DFT results

DFT-HSE06 run on amorphous O0.6Al0.4, As replacing Al, average over sites (remark: this method missed its lab check; a learned potential made the glass) finished: vertical transition level (+2 → +1) relative to the valence band maximum = 4.74 eV, vertical transition level (+2 → +1), depth below the conduction band minimum = 0.70 eV, vertical transition level (+1 → +2) relative to the valence band maximum = 0.24 eV, vertical transition level (+1 → +2), depth below the conduction band minimum = 5.22 eV, vertical transition level (+1 → 0) relative to the valence band maximum = 3.91 eV, vertical transition level (+1 → 0), depth below the conduction band minimum = 1.55 eV
DFT-HSE06 run on amorphous O0.625Al0.25Hf0.125, Ga replacing Al, average over sites (remark: this method missed its lab check; a learned potential made the glass; only 3 of 6 sites gave a value; often inside a band) finished: vertical transition level (-1 → -2) relative to the valence band maximum = 6.09 eV, vertical transition level (-1 → -2), depth below the conduction band minimum = -0.38 eV
DFT-HSE06 run on amorphous HfO2, Te on Hf's site, mean over sites (remark: this method missed its lab check; a learned potential made the glass; only 2 of 6 sites gave a value) finished: vertical transition level (0 → -1) relative to the valence band maximum = 5.49 eV, vertical transition level (0 → -1), depth below the conduction band minimum = 0.03 eV
DFT-HSE06 run on amorphous Al0.5N0.5, electrons trapped by the film itself, average over sites (remark: this method missed its lab check in oxides; a learned potential made the glass; often inside a band) finished: vertical transition level (-1 → -2) relative to the valence band maximum = 4.32 eV, vertical transition level (-1 → -2), depth below the conduction band minimum = -0.82 eV
DFT-HSE06 run on amorphous TiO2, interstitial Au, mean over sites (remark: this method missed its lab check; a learned potential made the glass) finished: vertical transition level (+3 → +2) relative to the valence band maximum = 3.50 eV, vertical transition level (+3 → +2), depth below the conduction band minimum = 0.74 eV, vertical transition level (+2 → +3) relative to the valence band maximum = 0.65 eV, vertical transition level (+2 → +3), depth below the conduction band minimum = 3.59 eV, vertical transition level (+2 → +1) relative to the valence band maximum = 3.18 eV, vertical transition level (+2 → +1), depth below the conduction band minimum = 1.06 eV
DFT-HSE06 run on amorphous O0.5714Al0.2857Mg0.1429, H interstitial defect, average over sites (remark: this method missed its lab check; a learned potential made the glass; only 3 of 6 sites gave a value) finished: vertical transition level (0 → +1) relative to the valence band maximum = 2.26 eV, vertical transition level (0 → +1), depth below the conduction band minimum = 2.95 eV
DFT-HSE06 run on amorphous O0.7143Ta0.2857, Nb replacing Ta, average over sites (remark: this method missed its lab check; a learned potential made the glass) finished: vertical transition level (+1 → 0) relative to the valence band maximum = 2.65 eV, vertical transition level (+1 → 0), depth below the conduction band minimum = 2.24 eV, vertical transition level (-1 → 0) relative to the valence band maximum = 3.17 eV, vertical transition level (-1 → 0), depth below the conduction band minimum = 1.72 eV, vertical transition level (-2 → -1) relative to the valence band maximum = 3.98 eV, vertical transition level (-2 → -1), depth below the conduction band minimum = 0.91 eV
DFT-HSE06 run on amorphous O0.625Al0.25Si0.125, Cu replacing Al, average over sites (remark: this method missed its lab check; a learned potential made the glass; HSE06 spreads holes too much in silica; only 3 of 6 sites gave a value) finished: vertical transition level (-1 → 0) relative to the valence band maximum = 0.41 eV, vertical transition level (-1 → 0), depth below the conduction band minimum = 5.32 eV